First-principles data

According to r2SCAN+D3(BJ), the v_C[0] defect (site 3 of 3) in Ti3C2O in No. 12 (36-atom supercell, elemental reference states) has a formation enthalpy of 2.28 eV. According to PBEsol, a (100) surface slab of Ga3Mn2Ti (~8 Å thick ({110} of the parent tetragonal lattice), outermost Ga replaced by Sn) has a nearest-neighbor distance averaged over all atoms of 2.635 Å, a thickness excluding van der Waals radii of 6.620 Å and a distance from a substituted site to the nearest host atom in the film of 2.663 Å. According to HSEsol, Ge5Si in No. 157 has a calculated width of the largest electronic gap close to E_F of 0.615 eV and a calculated energy gap between occupied and unoccupied states of 0.615 eV. At the HSE06 level, Ge substituting for Ga (site 1 of 2) in BaGa4O7 in Pmn21 (12.5% Ge) shows a calculated width of the largest electronic gap close to E_F of 3.820 eV and a calculated energy gap between occupied and unoccupied states of 0.000 eV. According to HSE06, InPd2SbBi in No. 12 has a calculated band-gap energy of 0.00 eV. At the HSE06 level, the (0001) surface of Fe6Ga in R-3m (11.4 Å film) shows a magnetic moment per atom of 2.46 μB per atom. At the r2SCAN level, the v_Ge[0] defect (4-fold site) in In4AuBa2Ge3 in No. 115 (30-atom supercell, elemental reference states) shows a formation enthalpy of -0.08 eV. According to PET-OMat-S (machine-learned potential), Zn4RhIrCa2 in No. 38 has a Debye temperature Θ_D from the average sound velocity of 230.1 K. At the AM05 level, the La_Ca defect (next to 8 Ag) in GaAg2Ca3 in No. 123 (doped with 16.7% lanthanum) shows a mean density of states in a window of roughly ±0.4 eV centred on E_F of 0.664 states/eV per atom. According to r2SCAN+SOC, BaRhCu2 in R3m (remark: doubtful: it includes the strain energy of another functional's geometry) has a formation energy from the elements of -0.12 eV/atom. According to rMS-RPBEl, a (11-20)-oriented SnNiMn surface in No. 194 (8.6 Å thick film) has a work function of 4.39 eV. According to LDA, a (110)-oriented SnCu2Tl2Se4 surface in No. 42 (8.0 Å thick film) (remark: doubtful: it includes the strain energy of another functional's geometry) has a surface energy σ of 0.25 J/m².